At the DFT (r2SCAN) level, ZnSe (F-43m) with Li replacing 1.56% of the Zn atoms (3.4×10²⁰ cm⁻³) (periodic array of neutral dopants, at the undoped r2SCAN lattice, site symmetry -43m) (remark: not checked against measurements) shows a mean bond distance between the lithium atom and its first neighbours of 2.473 angstrom, an off-centre displacement of lithium of 0.00 angstrom and an average nearest-neighbor distance of the replaced atom in the undoped crystal of 2.454 angstrom.